{"formula": "Ag4PbMg7Ga4Se16", "sg": "P1", "xc": "HSEsol", "theoretical electronic band gap [eV]": 1.40}